hafnium nitride HfN (Fm-3m, No. 225), Mn diffusion via vacancies, replacing hafnium, with a hafnium-site vacancy as its partner; optB86b-vdW on r²SCAN geometries (remark: not checked against measurements); impurity–vacancy binding energy (positive if attractive): 0.00 eV
aqueous cleavage of the Si-O bond of Si(C3H7)(OH)2-OSiH3 (a cluster model of a low-k film or a silane's monolayer) by water, extra explicit H2O: 3, medium: pure water, mechanism: associative; PBE0-D3(BJ)/SMD//B3LYP-D4 (remark: this method missed its lab check); G(reactant complex) − G(separated reactants) at 25 °C: 9.5 kJ/mol; ΔG(INT) vs. separated reactants (adduct, 25 °C): 104.2 kJ/mol; Gibbs free energy of TS2 (Si–O bond cleavage with 2 H transfers) relative to the separated reactants at 25 °C: 109.9 kJ/mol; product-complex free energy at 25 °C, referenced to the free reactants: 19.7 kJ/mol
reaction Ni(CH2CHCH2)(Cp)* → Ni(CH2CHCH2)* + (Cp)* on Al/Ni-terminated NiAl(110); r²SCAN+rVV10//rev-vdW-DF2 (remark: the same calculation in rev-vdW-DF2 missed its lab check; the saddle is mainly another motion than the bond's breaking); ETS − EIS, with the adsorbed reactant as initial state: 1.32 eV; ETS relative to the gas-phase reactant: 0.66 eV
Ru-doped Cu(111) (one substitutional Ru in the topmost layer); r²SCAN+rVV10 on rescaled rev-vdW-DF2 geometries (remark: the same calculation in rev-vdW-DF2 missed its lab check on pure metals); Ru_Cu defect formation energy with chemical potentials from solid Ru and solid Cu: 1.38 eV; solute segregation energy (zero at the corresponding site 4.1 Å deep, negative where this site is more stable): 0.38 eV